DFT results

[harmonic transition-state theory on optB88-vdW//rev-vdW-DF2] CCHC(C)CHCHCC(a) → CCHCHC(C)CHC(a) + C(a) on the ruthenium (0001) surface (remark: the same calculation in rev-vdW-DF2 missed its lab check on barriers): log10(k_1/s⁻¹), forward step, T = 200 °C = 3.8, log10(k_1/s⁻¹), forward step, T = 300 °C = 5.5, log10(k_1/s⁻¹), forward step, T = 400 °C = 6.6, log10 k_b (s⁻¹ per site, unit coverages) at 300 °C = 0.6
[r2SCAN] amorphous ternary oxide containing gallium and zinc in a mole ratio of 2 to 1, O atom (neighbours Ga at 1.80 Å (which has 3 O), Zn at 1.98 Å (5 O), Zn at 1.98 Å (5 O); 2.04 Å from the defect) at an O vacancy holding one H (charge 0; as H on metal; the missing O was bonded to 2 Ga and 1 Zn; nearest metals Ga at 1.6 Å, Ga at 1.8 Å, Zn at 2.1 Å, Ga at 3.2 Å and Ga at 3.3 Å) (remark: not checked against measurements; a learned potential made the glass; this form is never the stable one in HSE06): isotropic hyperfine interaction constant of the ¹⁷O nucleus = -26.5 MHz, principal ¹⁷O hyperfine coupling constant of smallest magnitude = -12.5 MHz, intermediate-magnitude principal component of the oxygen-17 hyperfine interaction = -12.6 MHz, largest-magnitude principal component of the oxygen-17 hyperfine interaction = -54.5 MHz
[scalar-relativistic r²SCAN] an isolated pair of neutral Y and Ag atoms, lowest electronic state found, head-on collision, by centre-of-mass energy (remark: not checked against measurements): distance of closest approach at 1 eV = 2.049 angstrom, distance of closest approach at 3 eV = 1.916 angstrom, distance of closest approach at 10 eV = 1.683 angstrom, distance of closest approach at 30 eV = 1.432 angstrom, distance of closest approach at 100 eV = 1.153 angstrom, distance of closest approach at 300 eV = 0.917 angstrom
[RPBE ΔSCF on r²SCAN+rVV10 geometries] pristine Rh(111), Al atom (bonded to O and 2 C, and to 2 Rh of the surface) of intact adsorbed AlMe2(OiPr), coverage 1.01 per nm² (remark: not checked against measurements; partly dissociated, with a bond stretched by over 18%; at best metastable, as a reacted form is lower): core-level Al 2p3/2 binding-energy shift (relative to Al bonded to O and 2 C in gaseous AlMe2(OiPr), after adding the adsorbate-free surface's work function) = -1.56 eV
[r²SCAN + transition-state theory with r²SCAN vibrations] Al3Nb in I4/mmm, 0.2 at.% excess Al, D022 structure (remark: this method missed its lab check on diffusion in compounds; leaves out a mechanism that could be faster; a lower path may exist): local Arrhenius slope −k_B ∂ln D/∂(1/T) at 300 °C for net-transport, non-tracer D of whole formula units within the basal plane = 4.62 eV, log10 of the mass-transport (not tracer) diffusion coefficient of whole formula units in cm²/s at 100 °C in the basal plane = -63.6, log10 of the mass-transport (not tracer) diffusion coefficient of whole formula units in cm²/s at 300 °C in the basal plane = -41.9, log10 of the mass-transport (not tracer) diffusion coefficient of whole formula units in cm²/s at 400 °C in the basal plane = -35.8, pre-exponential factor of the net-transport (non-tracer) diffusion coefficient of whole formula units in the basal plane = 0.06 cm²/s, basal-plane activation volume for net diffusive transport of whole formula units (not tracer diffusion) = 0.21 atomic volumes
[r2SCAN] crystalline SiGe (F-43m) containing 6.25 Al_Si impurities per hundred Si sites (1.5×10²¹ cm⁻³), ordered alloy, periodic array of neutral dopants, at the undoped r2SCAN lattice, no spin-orbit coupling (remark: not checked against measurements): M_rms·V_cell for dopant scattering of holes (q = 0.80 Å⁻¹, states 0.36 eV from E_v) = 85 eV Å³
[r²SCAN+rVV10] Al in place of Zr paired with a vacancy of O at the 180° domain wall on (100) in polar orthorhombic (Pca21) ZrO2, with the tetragonal pattern kept and the polar layers in register, charge +1, defect at (0, 0, 0) and (0.25, -0.25, 0.25) of the non-polar parent's cell, 3-fold O site, one defect per 51 Å² of wall (remark: not checked against measurements; the defect partly reverses its neighbours; uncorrected for its images' field, which can attract the wall): unsigned energy difference of the defect between the two domains = 0.284 eV
[transition-state theory on r²SCAN+rVV10] clean TiN(100) surface, reaction MoO2Br2 → MoO2Br* + Br*, 1.16 nm² cell, gas at 10 Pa (remark: this method missed its lab check on sticking probabilities): Arrhenius parameter E_a for the rate constant from the adsorbed state at 250 °C = 0.67 eV, lg(A/s⁻¹) for the forward reaction of the adsorbed reactant, T = 250 °C = 12.6, base-10 logarithm of the unimolecular rate constant from the adsorbed state in s⁻¹ at 250 °C = 6.1, base-10 logarithm of the reverse rate coefficient in s⁻¹ at 250 °C = 10.8, log₁₀ of the forward reaction rate per surface site (s⁻¹) at 250 °C, back reaction ignored = 4.1
[r2SCAN] GaAs, interstitial Mn atom (Mn_i): QTAIM charge of the Mn atom with the defect in the +2 charge state = 0.94 e, QTAIM charge of the Mn atom with the defect in the +1 charge state = 0.73 e
[r2SCAN] amorphous multicomponent oxide with In, Ga and Zn cations in a mole ratio of 2:1:2, O atom (bonded to 1 In, 1 Ga and 2 Zn; 2.96 Å from the defect) at an O vacancy holding one H (charge +1; as H on metal; the missing O was bonded to 2 In, 1 Ga and 1 Zn; nearest metals Zn at 1.9 Å, In at 2.2 Å, Ga at 2.4 Å, In at 2.6 Å and Zn at 3.1 Å) (remark: such values missed their lab check; a learned potential made the glass): C_Q(¹⁷O) = -1.35 MHz, quadrupolar asymmetry parameter η_Q = 0.66
[transition-state theory on rev-vdW-DF2//r²SCAN+rVV10 (no better than guessing on published processes)] bare W(110) versus amorphous SiO2 with 4.1 OH per nm², initial uptake of HfI4 after the inhibitor acetylacetone (enol) (100 Pa; a full layer wherever it stays), precursor at 10 Pa (remark: this method missed its lab check on sticking probabilities; first steps on ideal surfaces, not a film's selectivity; one patch of a glass that a learned potential made; the limits are for a further step that takes 1 s or no time; the reference surface relaxed to a lower form; the slab has a lower form; this approach missed its lab check on selectivity): lower bound on the orders of magnitude by which uptake is faster on W(110) than on SiO2 at 350 °C = -17.5, upper limit of log10 of the uptake rate on W(110) over that on SiO2 at 350 °C = -15.1
[RPBE//r²SCAN+rVV10] OH-covered amorphous SiO2 (4.1 nm⁻²), etch step (*O)2SiF2 + HF(g) + H2O(g) → (*O)SiF3 + *OH + H2O(g) (HF breaking the Si-O back bond, with H2O as the proton's relay; once the site has reacted with 1 HF), at a site where one Si atom starts bonded to F at 1.57, F at 1.57, O at 1.61, O at 1.61 Å, 1.45 nm² cell (remark: r2SCAN+rVV10 missed its lab check on barriers; one patch of a glass that a learned potential made; one site of one small amorphous model; the surface is metastable, as it has a lower form): activation energy from the adsorbed state = 1.09 eV, TS energy relative to separated reactants = 0.37 eV, backward barrier from the adsorbed product state = 1.27 eV
[HSE06] an O dangling bond (backed by one Si) near the interface of SiO2 on Si0.75Ge0.25(110) strained to Si, 5.8 Å into the amorphous SiO2 from interface 1 (remark: one site in one model; this method missed its lab check): Fermi contact coupling of 17O at the atom carrying the most spin, charge state 0 = -33.8 MHz
[r²SCAN+rVV10//PBE0-D3(BJ)] the gas-phase reaction CH2CHCCH → CH2CCCH + H: ΔH_rxn at 298 K = 379.3 kJ/mol
[ωB97M(2)//PBE0-D3(BJ)] gas-phase reaction Ru(Me-amd)2(CO)2 → Ru(Me-amd)(CH3)(CO)2 + CH3NCNCH3, Me-amd: N,N'-dimethylacetamidinate (remark: not checked against measurements): ΔH_rxn at 298 K = 216.2 kJ/mol
[r²SCAN-D4//ωB97X-D3(BJ)] gaseous MoF5, name: molybdenum pentafluoride (remark: not checked against measurements): vertical ionization potential = 9.87 eV, adiabatic ionisation energy = 9.68 eV, EA (vertical) = 2.16 eV, EA (adiabatic) = 2.88 eV, vertical detachment energy of the anion = 3.32 eV
[DD-r²SCAN] bixbyite In2O3, substitutional P impurity at the O site (P_O), net spin 1 μB at charge +2 and 0 μB at charge +1 (remark: it has rearranged away from the named sites; one charge is never the lowest (negative U); such values missed their lab check): vertical transition energy for radiative electron capture, initial charge state +2 = 0.55 eV, E_opt (vertical), electron photoionization to the conduction band from charge +1 = 2.32 eV
[rev-vdW-DF2] the reaction CH3CHCH2* → CH3CHCH* + H* on Si-terminated IrSi(011) (axes b < a < c) (remark: this method missed its lab check): forward barrier E_a,fwd, referenced to the adsorbed reactant = 0.74 eV, E_TS relative to the gas-phase reactant = -0.42 eV
[r²SCAN+rVV10] Si2N2O in non-crystalline form, one Ne atom, at one cell's bottleneck, in a ring of 5 Si, 4 N and 1 O atoms, centred 1.61 Å from the nearest atom of the undisturbed glass, closest contact Ne to O 2.12 Å (remark: a learned potential made the glass): jump length across the barrier = 6.3 angstrom, largest net atomic displacement in the glass network on barrier crossing = 0.1 angstrom, saddle-point energy of that single hop relative to its higher-energy endpoint (lower-precision settings) = 2.41 eV, hopping barrier for that one jump from its deeper minimum, using coarser settings = 2.47 eV
[LAK on r²SCAN geometries] amorphous multicomponent oxide with In, Ga and Zn cations in a mole ratio of 5:1:3, H atom (of a hydroxyl; nearest O at 0.985 and 1.72 Å; its O has Zn at 2.04 Å (which has 5 O), In at 2.13 Å (6 O), In at 2.47 Å (4 O)) at interstitial H (charge -1; as a hydroxyl; nearest metals Zn at 2.4 Å, In at 2.5 Å, In at 2.6 Å, In at 2.9 Å and In at 3.1 Å) (remark: such values missed their lab check, which had only other elements; a learned potential made the glass; it may ionize in a larger cell; metals trap two of the electrons, and in HSE06 such forms are almost never as stable as charge +1; includes a lasting rearrangement of the glass): ²H quadrupole coupling constant C_Q = 0.233 MHz, quadrupolar asymmetry parameter η_Q = 0.07
[r²SCAN on r²SCAN+rVV10 geometries] bare Mo(110), surface Mo atom (bonded to 10 Mo, and to O and C of the adsorbate; 0.1 Å above the adsorbate-free surface's top heavy atom; one of 3 alike) beside reacted tricarbonyl(2,3-dimethylbutadiene)ruthenium (split into C8H10O2Ru (on Mo) and CO (on Mo)), coverage 0.89 per nm² (remark: other products may be lower): Bader charge on Mo in the ground state = 0.31 e, final-state partial charge on Mo from Bader analysis, including the charge of the core hole = -0.13 e, range of initial-state Mo 3d5/2 core-level shifts among like atoms (max − min) = 0.34 eV
[r²SCAN+rVV10] a single Fe adatom on Ag(111): minimum adatom–Ag distance in the ground-state adsorption geometry = 2.59 angstrom, adatom z coordinate at its ground-state site, with the clean surface's topmost atom at z = 0 = 1.92 angstrom, Bader charge in the ground-state adsorption site = 0.36 e, abs(m_s) of the adatom from Hirshfeld partitioning, lowest-energy adsorption site = 3.43 μB, hcp versus fcc hollow energy difference, hcp minus fcc = 0.014 eV
[rev-vdW-DF2//r²SCAN+rVV10] initially bare Si0.5Ge0.5(100), with buckled dimers (p(2×2)), after adsorbing 13.1 Br per nm², reaction Br(g) → Br(surface), 1.23 nm² cell (remark: r2SCAN+rVV10 missed its lab check on metals; a rebuilt layer, which a real surface needn't reach; one random arrangement of the alloy): ΔE_r averaged over coverage from 0 to this value = -2.69 eV
[r2SCAN] a-InGaZnO4 obtained at a quenching rate of 270 K ps⁻¹, Zn atom (bonded to 3 O; to 4 O without the defect; 1.91 Å from the defect) at an O vacancy holding one H (charge +1; as H on metal; the missing O was bonded to 1 In and 3 Zn; nearest metals Zn at 1.9 Å, Zn at 2.3 Å, In at 2.6 Å, Zn at 2.9 Å and Ga at 3.2 Å) (remark: such values missed their lab check; a learned potential made the glass; includes a lasting rearrangement of the glass): ⁶⁷Zn NMR quadrupolar coupling parameter C_Q = 50.4 MHz, quadrupolar asymmetry parameter η_Q = 0.34
[HSE06 on r²SCAN geometries] amorphous multicomponent oxide with In, Ga and Zn cations in a mole ratio of 1:1:4, O atom (bonded to 1 In and 3 Zn; 3.01 Å from the defect) at an O vacancy holding one H (charge +1; as H on metal; the missing O was bonded to 4 Zn; nearest metals Zn at 2.0 Å, Zn at 2.0 Å, Zn at 2.0 Å, Zn at 3.0 Å and Zn at 3.4 Å) (remark: such values missed their lab check; a learned potential made the glass): C_Q(¹⁷O) = 3.82 MHz
[B3LYP-D4/C-PCM with no outer waters] aqueous [CrO2(O2)(OH)]⁻, roughly trigonal bipyramidal, singlet, ligand bound by 2 O; ligand, in any protonation state: peroxide: highest harmonic vibrational frequency = 3779 1/cm
[r2SCAN] MgO in Fm-3m, B on Mg's site next to interstitial H, charge 0: O Bader charge (mean of 3 atoms, 1.8 Å from defect centre) = -1.66 e, O Bader charge (mean of 3 atoms, 2.4 Å from defect centre) = -1.63 e, Mg Bader charge (mean of 5 atoms, 2.9 Å from defect centre) = 1.66 e, Mg Bader charge (mean of 3 atoms, 3.0 Å from defect centre) = 1.67 e, Mg Bader charge (mean of 2 atoms, 4.4 Å from defect centre) = 1.66 e
[r2SCAN] CaSi2 in R-3m, single Si self-diffusion hop by the vacancy mechanism, 2.43 Å jump with fractional vector -0.33, 0.33, -0.03, from the 6c Si site whose nearest neighbor is Si at 2.43 Å to an equivalent one (remark: not checked against measurements): migration energy E_m = 0.71 eV
[PBEsol] Ge(100)-(2×1) surface made up of H–Ge–Ge–OH dimers with all OH groups on one side of the row, band of the symmetric C-H stretch of CH2 bonded to C and N (2 modes per cell) at the reacting site after the step O-H* + Hf(NEtMe)4 → O-Hf(NEtMe)3* + HNEtMe, 1.3 nm² cell (remark: not checked against measurements; the product may have lower forms): IR intensity per cell with the field normal to the surface = 21 km/mol
[rev-vdW-DF2//r²SCAN+rVV10] bare W(110), inhibitor layer of phenol (bound by phenol → C6H5O* + ½ H2), 1.48 nm² cell (remark: r2SCAN+rVV10 missed its lab check on layers' densities and losses): saturation coverage, until sites run out or further molecules gain over 2.0 eV less than the first = 2.7 molecules per nm²
[ωB97M(2)//PBE0-D3(BJ)] gas-phase reaction SiH3(NEt2) → SiH(NEt2) + H2 (remark: the same calculation in ωB97M-V missed its lab check): Δ‡H at 298 K (one step) = 258.9 kJ/mol
[r2SCAN] c-Si (Fd-3m) at a substitutional Sn doping level of 7.7×10²⁰ cm⁻³ (atomic fraction 1.56%), periodic array of neutral dopants, at the undoped r2SCAN lattice, no spin-orbit coupling (remark: not checked against measurements): doping-induced valence band edge shift (aligned at the host cores) = 0.037 eV, unfolded spectral weight of the valence band maximum = 97 %, proportion of the VBM wavefunction residing on Sn = 4.5 %, E_C(doped) − E_C(undoped) with the host cores aligned = 0.000 eV, remaining spectral weight at the bottom of the conduction band = 99 %, percentage contribution of tin to the conduction band minimum (CBM) = 2.1 %